First-principles data

## reaction Ni(CH2CHCH2)(Cp)* → Ni(Cp)* + CH2CHCH2* on Si-terminated NiSi2(111)
harmonic transition-state theory on r2SCAN+rVV10//rev-vdW-DF2 results
remark: the same calculation in rev-vdW-DF2 missed its lab check on barriers; DFT didn't follow the whole path
log10 of the forward rate constant in s⁻¹ (200 °C): 9.5
log10 of the forward rate constant in s⁻¹ (300 °C): 10.3
log10 of the forward rate constant in s⁻¹ (400 °C): 10.8
log10 of the backward rate constant in s⁻¹ (300 °C, per site at unit coverages): 0.0
log10 of the reaction probability per collision from the gas (300 °C): 0.0

## loss of one I atom from adsorbed MoI2 to the Mo(111) surface, leaving MoI* and I*
harmonic transition-state theory on rev-vdW-DF2 results
remark: this method missed its lab check on barriers
log10 of the forward rate constant in s⁻¹ (200 °C): 8.6
log10 of the forward rate constant in s⁻¹ (300 °C): 9.2
log10 of the forward rate constant in s⁻¹ (400 °C): 9.7
log10 of the backward rate constant in s⁻¹ (300 °C, per site at unit coverages): 9.0

## the reaction AlH(CH3)F* → AlHF* + CH3* on Al-terminated Al3Ta(110)
harmonic transition-state theory on r2SCAN+rVV10//rev-vdW-DF2 results
remark: the same calculation in rev-vdW-DF2 missed its lab check on barriers
log10 of the forward rate constant in s⁻¹ (200 °C): 3.0
log10 of the forward rate constant in s⁻¹ (300 °C): 4.7
log10 of the forward rate constant in s⁻¹ (400 °C): 6.0
log10 of the backward rate constant in s⁻¹ (300 °C, per site at unit coverages): 11.6
log10 of the reaction probability per collision from the gas (300 °C): 0.0

## dissociation of adsorbed AlBrCl2 into AlBrCl* and Cl* on Al-terminated Al3Ti(110)
harmonic transition-state theory on rev-vdW-DF2 results
remark: this method missed its lab check on barriers
log10 of the forward rate constant in s⁻¹ (200 °C): 10.5
log10 of the forward rate constant in s⁻¹ (300 °C): 10.9
log10 of the forward rate constant in s⁻¹ (400 °C): 11.2
log10 of the backward rate constant in s⁻¹ (300 °C, per site at unit coverages): 11.9
log10 of the reaction probability per collision from the gas (300 °C): 0.0

## dissociation of adsorbed CH3NH2 into adsorbed CH2NH2 and H on the N/Ti-terminated TiN(100) surface
harmonic transition-state theory on optB88-vdW//rev-vdW-DF2 results
remark: the same calculation in rev-vdW-DF2 missed its lab check on barriers
log10 of the forward rate constant in s⁻¹ (200 °C): -4.0
log10 of the forward rate constant in s⁻¹ (300 °C): -1.2
log10 of the forward rate constant in s⁻¹ (400 °C): 0.8
log10 of the backward rate constant in s⁻¹ (300 °C, per site at unit coverages): 6.2
log10 of the reaction probability per collision from the gas (300 °C): -9.0

## loss of one H atom from adsorbed CH2CH2CH2C to the Ir(211) surface, leaving CHCH2CH2C* and H*
harmonic transition-state theory on optB88-vdW//rev-vdW-DF2 results
remark: the same calculation in rev-vdW-DF2 missed its lab check on barriers
log10 of the forward rate constant in s⁻¹ (200 °C): 10.8
log10 of the forward rate constant in s⁻¹ (300 °C): 11.2
log10 of the forward rate constant in s⁻¹ (400 °C): 11.5
log10 of the backward rate constant in s⁻¹ (300 °C, per site at unit coverages): 7.1

## reaction Cu(hfac)2* → Cu(hfac)* + hfac* on Cu(111), hfac: hexafluoroacetylacetonate
harmonic transition-state theory on rev-vdW-DF2 results
remark: this method missed its lab check on barriers
log10 of the forward rate constant in s⁻¹ (200 °C): 11.5
log10 of the forward rate constant in s⁻¹ (300 °C): 11.7
log10 of the forward rate constant in s⁻¹ (400 °C): 11.9
log10 of the backward rate constant in s⁻¹ (300 °C, per site at unit coverages): 11.9
log10 of the reaction probability per collision from the gas (300 °C): 0.0

## CH3CCH* ⟶ CH3CC* + H* at the Si-terminated (011) facet of PtSi (lattice constants b < a < c)
harmonic transition-state theory on RPBE//rev-vdW-DF2 results
log10 of the forward rate constant in s⁻¹ (200 °C): -3.5
log10 of the forward rate constant in s⁻¹ (300 °C): -0.3
log10 of the forward rate constant in s⁻¹ (400 °C): 1.9
log10 of the backward rate constant in s⁻¹ (300 °C, per site at unit coverages): 0.0
log10 of the reaction probability per collision from the gas (300 °C): -3.4

## the reaction Mo(NH3)F6* → Mo(NH2)(HF)F5* on Mo/N-terminated β-Mo2N(001)
harmonic transition-state theory on RPBE//rev-vdW-DF2 results
remark: the program warned about an electronic state; only an estimate, as no saddle converged
log10 of the forward rate constant in s⁻¹ (200 °C): -3.3
log10 of the forward rate constant in s⁻¹ (300 °C): -0.3
log10 of the forward rate constant in s⁻¹ (400 °C): 1.8
log10 of the backward rate constant in s⁻¹ (300 °C): 7.0

## dissociation of adsorbed SiHF2 into SiHF* and F* on Si-terminated Mo3Si(110)
harmonic transition-state theory on optB88-vdW//rev-vdW-DF2 results
remark: the same calculation in rev-vdW-DF2 missed its lab check on barriers
log10 of the forward rate constant in s⁻¹ (200 °C): 7.3
log10 of the forward rate constant in s⁻¹ (300 °C): 8.2
log10 of the forward rate constant in s⁻¹ (400 °C): 8.8
log10 of the backward rate constant in s⁻¹ (300 °C, per site at unit coverages): 10.1

## splitting of chemisorbed SiClOH into adsorbed SiOH and a chlorine adatom on Si-terminated MoSi2(112) with the tetragonal structure
harmonic transition-state theory on RPBE//rev-vdW-DF2 results
log10 of the forward rate constant in s⁻¹ (200 °C): 9.3
log10 of the forward rate constant in s⁻¹ (300 °C): 10.0
log10 of the forward rate constant in s⁻¹ (400 °C): 10.4

## reaction Ru(CH3C(O)CC(CH3)O)(acac)* → Ru(acac)* + CH3C(O)CC(CH3)O* on Al-terminated RuAl(100), acac: acetylacetonate
harmonic transition-state theory on RPBE//rev-vdW-DF2 results
remark: the barrier may be far too high, as the path may not begin at the reactant's lowest pose
log10 of the forward rate constant in s⁻¹ (200 °C): -7.5
log10 of the forward rate constant in s⁻¹ (300 °C): -3.6
log10 of the forward rate constant in s⁻¹ (400 °C): -0.9
log10 of the backward rate constant in s⁻¹ (300 °C, per site at unit coverages): -5.0